Simulation summary

## a-InGaZnO (In:Ga:Zn = 1:3:2), O atom (bonded to 3 Ga; 2.96 Å from the defect) at an O vacancy (charge 0; the missing O was bonded to 1 In and 2 Ga; nearest metals Ga at 1.8 Å, In at 1.8 Å, Ga at 2.8 Å, Ga at 3.3 Å and Zn at 3.3 Å)
DFT-r2SCAN results
remark: not checked against measurements; a learned potential made the glass; with the core hole its sign may differ
initial-state O 1s core-level binding energy shift relative to the O average in the defect-free film: 0.71 eV
O 1s binding energy shift in the initial-state approximation, relative to the same atom without the defect: -0.04 eV

## the gas-phase protolysis Sc(MeCp)3 + HCOOH → Sc(HCOO)(MeCp)2 + MeCpH, MeCpH: 1-methylcyclopentadiene
transition-state theory with Eckart tunneling on PBE0-D3(BJ)//ωB97X-D3(BJ) results
remark: the same calculation in ωB97M-V missed its lab check on rates; overstated, as the saddle lies below the reactants
log₁₀[k∞(100 °C)/(cm³ molec⁻¹ s⁻¹)]: -9.5
log₁₀[k∞(200 °C)/(cm³ molec⁻¹ s⁻¹)]: -9.9
log₁₀[k∞(300 °C)/(cm³ molec⁻¹ s⁻¹)]: -10.7
log₁₀[k∞(400 °C)/(cm³ molec⁻¹ s⁻¹)]: -11.2

## ferroelectric orthorhombic HfO₂, Mg incorporated on the Hf sublattice neighboring Mg incorporated on the Hf sublattice, charge -1, spin 1/2, about C1 symmetry, nucleus: O with 1 O at 1.33 Å, 2 Mg at 2.25 to 2.30 Å and 1 Hf at 2.50 Å, 1.33 Å from the atom with the most spin
r²SCAN on HSE06 geometries results
remark: this charge is never the stable one; the electron may be partly the host's own; in a test radical the isotropic part was over 25% off the all-electron value
¹⁷O isotropic hyperfine coupling constant: -49.5 MHz
anisotropic part b of the ¹⁷O hyperfine interaction (A∥ = a_iso + 2b): -70.0 MHz

## the aqueous cleavage of the In-P bond of In(OH)2(H2O)-PH2 (a cluster model of InP) by HF, 2 further explicit waters, etchant at 1 mol/L, a path on which the metal first binds the new group
ωB97M-V/SMD//B3LYP-D4 results
remark: this method missed its lab check; the metal has fewer neighbors than in many solids, so may react far more easily than its film; the metal may hold too few waters; ωB97M-V's barriers on metals are below measured ones
largest free energy barrier at 25 °C measured from the reactants or any preceding on- or off-pathway minimum: 95.8 kJ/mol
log10 of the per-bond transition state theory rate in s⁻¹ at 25 °C in 1 M etchant: -4.0

## iridium interstitial in amorphous CaMgSi₂O₆, charge +1, Fermi level at mid-gap, mean over cells' lowest sites
DD-PBE0 on r²SCAN geometries results
remark: not checked against measurements; a learned potential made the glass
solution energy referenced to the isolated Ir atom: -3.13 eV

## scission of surface-bound CCHCHCHCCC into surface-bound CCHCHCHC and C2 on the Al/Ru termination of RuAl(110)
r²SCAN+rVV10//rev-vdW-DF2 results
remark: the same calculation in rev-vdW-DF2 missed its lab check; the slab's lower magnetic state isn't used
reaction barrier measured from the adsorbed reactant: 0.67 eV

## S adatom on Os(0001)
DFT-PBEsol results
remark: not checked against measurements
E_ads (vs. isolated atom, negative = bound): -6.259 eV

## 1 Sc_Mg + 1 Li_Mg in 16-formula-unit rock-salt MgO, lowest arrangement found, stress-free, space group I4/mmm, pseudocubic axes a ≤ b ≤ c
PBEsol on r²SCAN+rVV10 geometries results
remark: this method missed its lab check
electronic dielectric constant along a: 3.30
optical dielectric constant along the b axis: 3.30
ε^∞_cc: 3.30

## Si(111):Cl (1 Cl per top Si), etch step (*Si)3SiCl + H2O(g) → (*Si)2SiCl(OH) + *SiH (H2O breaking the Si-Si back bond), 1.15 nm² cell
transition-state theory on HSE06-D3(BJ)//r²SCAN+rVV10 results
remark: r2SCAN+rVV10 missed its lab check on barriers
common logarithm of the rate in s⁻¹ per empty site for crossing the barrier from the gas at 1 Torr and 25 °C: -34.8
common logarithm of the rate in s⁻¹ per empty site for crossing the barrier from the gas at 1 Torr and 250 °C: -18.9
common logarithm of the rate in s⁻¹ per empty site for crossing the barrier from the gas at 1 Torr and 600 °C: -10.3
log₁₀ of the surface reaction rate constant k (s⁻¹) from the adsorbed state at 25 °C: -28.4

## a-InGaZnO (In:Ga:Zn = 1:1:2), In atom (bonded to 6 O; 2.70 Å from the defect) at interstitial H (charge +1; as a hydroxyl; nearest metals Zn at 2.5 Å, Zn at 2.5 Å, In at 2.7 Å, In at 2.7 Å and In at 2.7 Å)
HSE06 on r²SCAN geometries results
remark: such values missed their lab check, which had only other elements; a learned potential made the glass; includes a lasting rearrangement of the glass; the sign means little, as η is near 1
¹¹⁵In C_Q: 151 MHz

## non-crystalline In-Zn oxide of metal composition In:Zn = 2:1, Zn atom (neighbours O at 1.91, 2.03 and 2.05 Å; H at 1.67 Å; nearest metal Zn at 2.84 Å; 1.67 Å from the defect) at interstitial H (charge -1; as H on metal; nearest metals Zn at 1.7 Å, In at 2.1 Å, In at 3.0 Å, Zn at 3.3 Å and In at 3.9 Å)
LAK on r²SCAN geometries results
remark: such values missed their lab check; a learned potential made the glass; usually not the lowest form at this charge
electric quadrupole interaction constant C_Q(⁶⁷Zn): -19.6 MHz
EFG tensor asymmetry: 0.79

## Ru (P6₃/mmc), interstitial S diffusion
r²SCAN+rVV10 on rescaled r²SCAN geometries results
remark: not checked against measurements; the small cell strains the interstitial, raising its energy; the small cell strains the saddle, raising its energy
migration barrier for 3D diffusion without ZPE correction: 1.08 eV
ZPE-corrected 3D migration barrier (ZPE from r2SCAN): 1.07 eV

## NiSi (Pnma), Ge–O complex, with Ge substituting for Si and O sitting off-center in the Ni vacancy,, MnP type structure, 96-site supercell, 4.58 Å apart, on lattice sites 4.04 Å apart, sharing no host neighbours, O beside 3 Si
RPBE on rescaled r²SCAN geometries results
remark: not checked against measurements; may include binding to the vacancy beside O
E_bind (> 0 attractive, < 0 repulsive): 0.009 eV

## amorphous In-Ga oxide (In:Ga = 2:1), hydroxyl's O at interstitial H (charge -1; with two electrons trapped on metals)
LAK ΔSCF on r²SCAN geometries results
remark: a learned potential made the glass; without the cell's charged background, about 0.2 eV higher per unit of positive charge; most sites may ionize in a larger cell; some sites aren't minima in HSE06; some sites include a lasting rearrangement of the glass; most sites are probably less stable than at charge +1
mean O 1s core-level binding-energy shift over 33 sites (relative to the O mean in the defect-free film): 1.22 eV
O 1s chemical shift with respect to the average O 1s binding energy in the defect-free film, lowest of 33 sites: 0.30 eV
shift in O 1s core-electron binding energy (ΔCEBE) from the O average of the film without defects, maximum of 33 sites: 2.20 eV
average O 1s chemical shift for oxygen bonded to 2 In (5 sites, relative to the mean oxygen binding energy in the defect-free film): 0.91 eV
mean core-level binding-energy shift ΔEB of O 1s (10 sites bonded to 2 In and 1 Ga, zero at the O average of the defect-free film): 1.49 eV
average O 1s chemical shift for oxygen bonded to 3 In (14 sites, relative to the mean oxygen binding energy in the defect-free film): 1.09 eV

## a-InGaZnO (In:Ga:Zn = 5:1:6), O atom (bonded to 1 In, 1 Ga and 1 Zn; 2.93 Å from the defect) at an O vacancy holding one H (charge +1; as H on metal; the missing O was bonded to 3 In; nearest metals In at 2.1 Å, In at 2.3 Å, In at 2.5 Å, Zn at 3.4 Å and In at 3.5 Å)
HSE06 on r²SCAN geometries results
remark: such values missed their lab check; a learned potential made the glass
nuclear quadrupole coupling constant C_Q of ¹⁷O: 4.15 MHz

## Ti₅Si₃ film grown by thermal ALD from sequential Ti(C₆H₆)₂ and SiH₄ exposures, in that order, on Si/Ti-terminated Ti₅Si₃(0001), doses: 10 Pa for 2 s then 100 Pa for 10 s, with 5 s purges
a mean-field microkinetic model on optB88-vdW//rev-vdW-DF2 (worse than guessing on published processes) results
remark: this model missed its lab check; growth from the precursor alone may be false; the model has no sink for the precursor's carbon, so any that stays limits growth; no growth of Ti5Si3, with solid TiH2 favoured; that may be false, as this functional puts deposition too far uphill; the lack of growth may be false, as a ligand can't leave in the model
net areal density of Si atoms added per cycle at 100 °C: 0.00 atoms/nm²
net areal density of Ti atoms added per cycle at 100 °C: 0.00 atoms/nm²